Simulation summary

aqueous-phase [Fe(S2O3)(H2O)5]+, octahedral, sextet, ligand bound by 1 S; ligand, in any protonation state: thiosulfate
functional: B3LYP-D4/C-PCM with no outer waters
r(Fe–S_lig): 2.325 Å
shortest Fe–OH2 bond length: 2.076 Å
largest Fe–O_w bond distance: 2.146 Å